{"compound": "MoRh2Zn", "space_group": "I4/mmm", "system": "on the lattice of TaRh2Zn", "method": "M11-L", "electronic density of states near the Fermi level (within about 0.2 eV) [states/eV per atom]": 0.897, "⟨v_F⟩ [10⁵ m/s]": 2.394}
{"compound": "BaYPd2P2", "space_group": "P-3m1", "method": "r2SCAN", "electronic density of states near the Fermi level (within about 0.2 eV) [states/eV per atom]": 0.220, "unscreened plasma energy averaged over polarisation directions [eV]": 3.731, "intraband plasma energy for polarisation parallel to the basal plane [eV]": 4.553, "c-axis unscreened plasma energy [eV]": 0.541, "direction-averaged ρλ [10⁻¹⁶ Ω m²]": 26.17, "ρ_0λ within the basal plane [10⁻¹⁶ Ω m²]": 17.58}
{"compound": "IrCu2Al4", "space_group": "Cmmm", "method": "PBEsol", "electronic density of states near the Fermi level (within about 0.2 eV) [states/eV per atom]": 0.246, "polycrystalline shear modulus in the Voigt-Reuss-Hill approximation [GPa]": 90.18, "Hill Young's modulus E_H [GPa]": 224.6, "Hill-averaged Poisson ratio": 0.245, "longitudinal wave speed c_L in a polycrystal [km/s]": 6.136, "shear sound speed (polycrystalline) [km/s]": 3.566}
{"compound": "NbAl3", "space_group": "P63/mmc", "method": "LDA", "electronic density of states near the Fermi level (within about 0.2 eV) [states/eV per atom]": 0.542}
{"compound": "Al4Sb3As", "space_group": "R-3m", "method": "vdW-DF3-opt2", "electronic density of states near the Fermi level (within about 0.2 eV) [states/eV per atom]": 0.435}
{"compound": "Ta2NiIrPt2Zn2", "space_group": "C222", "system": "(001) in-plane biaxial strain of +1.6%, no out-of-plane cell relaxation", "method": "rev-vdW-DF2", "electronic density of states near the Fermi level (within about 0.2 eV) [states/eV per atom]": 0.644}
{"compound": "W5Cu", "space_group": "Cmmm", "system": "at the lattice parameters of W5Ag", "method": "LDA", "electronic density of states near the Fermi level (within about 0.2 eV) [states/eV per atom]": 0.860}
{"compound": "Zr3Ti2Zn", "space_group": "P4/mmm", "method": "HISS", "electronic density of states near the Fermi level (within about 0.2 eV) [states/eV per atom]": 0.905, "polycrystalline shear modulus in the Voigt-Reuss-Hill approximation [GPa]": 42.76, "Hill Young's modulus E_H [GPa]": 113.3, "c11 [GPa]": 181.1, "c12 [GPa]": 38.06, "c13 [GPa]": 100.1}
{"compound": "CaCo2GeP", "space_group": "I4mm", "method": "BLYP", "electronic density of states near the Fermi level (within about 0.2 eV) [states/eV per atom]": 0.701}
{"compound": "Tl2HgTe2", "space_group": "P21/m", "method": "LDA", "electronic density of states near the Fermi level (within about 0.2 eV) [states/eV per atom]": 0.448}
{"compound": "Ta2SiC", "space_group": "P63/mmc", "method": "r2SCAN", "electronic density of states near the Fermi level (within about 0.2 eV) [states/eV per atom]": 0.310}
{"compound": "Ag3IrAu2", "space_group": "P4/mmm", "method": "r2SCAN+rVV10+SOC", "electronic density of states near the Fermi level (within about 0.2 eV) [states/eV per atom]": 0.511}
{"compound": "InGa3P2Sb2", "space_group": "P3m1", "method": "PBEsol", "electronic density of states near the Fermi level (within about 0.2 eV) [states/eV per atom]": 0.046}
{"compound": "Zr2Nb2Zn", "space_group": "I4/mmm", "method": "TASK", "electronic density of states near the Fermi level (within about 0.2 eV) [states/eV per atom]": 0.959}
{"compound": "Rh2In2Sn", "space_group": "P-3m1", "system": "+3% equibiaxial strain in (0001)", "method": "HSE06", "electronic density of states near the Fermi level (within about 0.2 eV) [states/eV per atom]": 0.374, "E(ε) − E(0) [meV per atom]": 25.58, "avg. in-plane stress (+ = tension) [GPa]": 6.885}
{"compound": "Ba2CoAgC", "space_group": "P4/mmm", "system": "at 1.5 GPa", "method": "r2SCAN", "electronic density of states near the Fermi level (within about 0.2 eV) [states/eV per atom]": 0.538}
{"compound": "CrB-type vanadium monoboride", "space_group": "Cmcm", "system": "+2.4% equibiaxial strain in (100)", "method": "AM05", "electronic density of states near the Fermi level (within about 0.2 eV) [states/eV per atom]": 0.330, "⟨v_F⟩ [10⁵ m/s]": 3.945, "E(ε) − E(0) [meV per atom]": 19.75, "avg. in-plane stress (+ = tension) [GPa]": 14.42}
{"compound": "NiAg2SnTe4", "space_group": "I-42m", "method": "MS0", "electronic density of states near the Fermi level (within about 0.2 eV) [states/eV per atom]": 0.649}
{"compound": "ruthenium monoboride (RuB)", "space_group": "Immm", "method": "SOGGA", "electronic density of states near the Fermi level (within about 0.2 eV) [states/eV per atom]": 0.286, "⟨v_F⟩ [10⁵ m/s]": 6.552, "energy relative to the P-6m2 phase [meV per atom]": 26.14}
{"compound": "LuPd2Ag", "space_group": "P4/mmm", "method": "HISS", "electronic density of states near the Fermi level (within about 0.2 eV) [states/eV per atom]": 0.275, "⟨v_F⟩ [10⁵ m/s]": 3.649, "polycrystalline shear modulus in the Voigt-Reuss-Hill approximation [GPa]": 48.53, "Hill Young's modulus E_H [GPa]": 128.4, "c11 [GPa]": 175.4, "c12 [GPa]": 85.65}
{"compound": "RuPdSi2", "space_group": "Fm-3m", "method": "PBEsol+SOC", "electronic density of states near the Fermi level (within about 0.2 eV) [states/eV per atom]": 0.909, "⟨v_F⟩ [10⁵ m/s]": 3.782}
{"compound": "Mo2AsP", "space_group": "Pmc21", "method": "PBEsol", "electronic density of states near the Fermi level (within about 0.2 eV) [states/eV per atom]": 0.553, "polycrystalline shear modulus in the Voigt-Reuss-Hill approximation [GPa]": 105.1, "Hill Young's modulus E_H [GPa]": 269.0, "Hill-averaged Poisson ratio": 0.279, "longitudinal wave speed c_L in a polycrystal [km/s]": 6.460, "shear sound speed (polycrystalline) [km/s]": 3.575}
{"compound": "TaNi2As2", "space_group": "P-3m1", "system": "at the lattice parameters of HfNi2As2", "method": "r2SCAN", "electronic density of states near the Fermi level (within about 0.2 eV) [states/eV per atom]": 0.467, "unscreened plasma energy averaged over polarisation directions [eV]": 4.156, "intraband plasma energy for polarisation parallel to the basal plane [eV]": 4.139, "c-axis unscreened plasma energy [eV]": 4.190, "direction-averaged ρλ [10⁻¹⁶ Ω m²]": 13.49, "ρ_0λ within the basal plane [10⁻¹⁶ Ω m²]": 14.67}
{"compound": "NbW2VC4", "space_group": "Cmm2", "method": "HSE06", "electronic density of states near the Fermi level (within about 0.2 eV) [states/eV per atom]": 0.479}